With DFT-HSE06, we obtain for arsenic substituting for hafnium (As$_\text{Hf}$) in monoclinic hafnia (P2$_1$/c) a transition level ε(−/+) measured from the VBM of 2.22 eV and a transition level ε(−/+) measured down from the CBM of 3.50 eV.
Calculations on As on N's site in Si2ON2 (Cmc21) with r2SCAN with HSE06 band edges (remark: further charges may be stable) yield a transition level ε(0/+) measured from the VBM of 1.01 eV, a donor ionization energy (0/+) of 5.60 eV, a transition level ε(2−/0) measured from the VBM of 5.58 eV and a transition level ε(2−/0) measured down from the CBM of 1.02 eV.
With DD-RSH-CAM, we obtain for a carbon-site vacancy (V$_\text{C}$) in TmAl$_3$C$_3$ (P6$_3$/mmc) (Wyckoff position 4f (1/3, 2/3, 0.09)) (remark: further charges may be stable; 4f levels left out) a transition level ε(+/2+) measured from the VBM of 0.64 eV, a transition level ε(+/2+) measured down from the CBM of 0.00 eV, a transition level ε(0/+) measured from the VBM of 0.64 eV and a donor ionization energy (0/+) of 0.00 eV.
Calculations on strontium substituting for silver (Sr$_\text{Ag}$) in AgInTeS (Cc) with DFT-HSE06 yield a transition level ε(0/+) measured from the VBM of 1.14 eV and a donor ionization energy (0/+) of 0.01 eV.